First-principles data

G0W0 from r2SCAN predicts that In3GaO6 (space group R-3) has a computed G₀W₀ quasiparticle band gap of 3.38 eV. r2SCAN gives the (331) surface of half-Heusler MgNiSb (space group F-43m) (no spin) a surface formation energy of 1.13 J/m².